Calculated properties

amorphous form of InGaZnO$_4$, Ga atom (neighbours O at 1.83, 1.86, 1.88 and 1.89 Å; nearest metal Ga at 3.10 Å; 2.83 Å from the defect) at interstitial H (charge 0; as H on metal; nearest metals Zn at 1.8 Å, Ga at 2.5 Å, Ga at 2.6 Å, Ga at 2.8 Å and Zn at 2.9 Å); HSE06 on r²SCAN geometries (remark: a learned potential made the glass; the structure isn't a minimum in HSE06; this method's Ga and In couplings were 30 to 70% too small in two measured radicals; the isotropic part lacks core polarization; this form is never the stable one in HSE06); a$_{iso}$ for ⁶⁹Ga: -21.6 MHz; principal ⁶⁹Ga hyperfine coupling constant of smallest magnitude: -21.1 MHz; ⁶⁹Ga hyperfine tensor eigenvalue of second-largest magnitude: -21.2 MHz; principal ⁶⁹Ga hyperfine coupling constant of largest magnitude: -22.6 MHz
amorphous form of Ga$_2$O$_3$, Ga atom (neighbours O at 1.80, 1.88, 1.90 and 1.94 Å; nearest metal Ga at 2.84 Å; 2.12 Å from the defect) at an O vacancy (charge +1; the missing O was bonded to 3 Ga; nearest metals Ga at 1.7 Å, Ga at 2.1 Å, Ga at 2.4 Å, Ga at 2.6 Å and Ga at 3.3 Å); LAK on r²SCAN geometries (remark: not checked against measurements; a learned potential made the glass; the isotropic part lacks core polarization; this form is never the stable one in HSE06); a$_{iso}$ for ⁶⁹Ga: 101 MHz; principal ⁶⁹Ga hyperfine coupling constant of smallest magnitude: 85.0 MHz; ⁶⁹Ga hyperfine tensor eigenvalue of second-largest magnitude: 86.0 MHz; principal ⁶⁹Ga hyperfine coupling constant of largest magnitude: 134 MHz